Simulation summary

Task: estimate the HSE06 ΔSCF on r2SCAN+rVV10 geometries result for a surface As atom (bonded to 3 Ga, and to Zr of the adsorbate; 0.2 Å below the adsorbate-free surface's top heavy atom) beside intact adsorbed Zr(NMe2)4 on pristine GaAs(110) (coverage 0.74 per nm²) (remark: its lab check passed, but had no case like this).
Answer: core-level As 3d5/2 binding-energy shift (relative to the substrate's own line) -0.39 eV